Calculated properties

## otherwise H-covered Si(110), reaction Ge2H6(g) → GeH3* + GeH3* (dissociative adsorption) at two bonded surface atoms (bare Si and bare Si), 1.25 nm² cell
transition-state theory on RPBE//r²SCAN+rVV10 results
remark: r2SCAN+rVV10 missed its lab check on barriers
lg(r/s⁻¹) per free surface site, gas → TS, 1 Torr, 400 °C: -2.9
lg(r/s⁻¹) per free surface site, gas → TS, 1 Torr, 600 °C: -1.8
lg(r/s⁻¹) per free surface site, gas → TS, 1 Torr, 800 °C: -1.0
lg(r/s⁻¹) per free surface site, gas → TS, 1 Torr, 1000 °C: -0.5

## SiO2(101) surface (α-cristobalite) bearing 4.9 OH/nm² as single silanols, reaction O-Sn(NMe2)3* + NH2 → O-Sn(NMe2)2(NMeCH2)* + NH3 (hydrogen abstraction by a radical; following O-H* + Sn(NMe2)4 → O-Sn(NMe2)3* + HNMe2; the grafted Sn is bonded to one O of the surface), 1.63 nm² cell
transition-state theory on RPBE//r²SCAN+rVV10 results
remark: not checked against measurements; a lower path may exist; depends on whether the radical takes a hydrogen bond
lg(r/s⁻¹) per free surface site, gas → TS, 1 Torr, 100 °C: 4.0
lg(r/s⁻¹) per free surface site, gas → TS, 1 Torr, 200 °C: 3.8
lg(r/s⁻¹) per free surface site, gas → TS, 1 Torr, 300 °C: 3.7
lg(r/s⁻¹) per free surface site, gas → TS, 1 Torr, 400 °C: 3.7